r²SCAN+rVV10 gives bulk rock salt (Fm-3m) ZnO (remark: not checked against measurements) a volume per cation of 19.32 Å³ and an energy relative to bulk wurtzite (P63mc) of 148.0 meV per cation.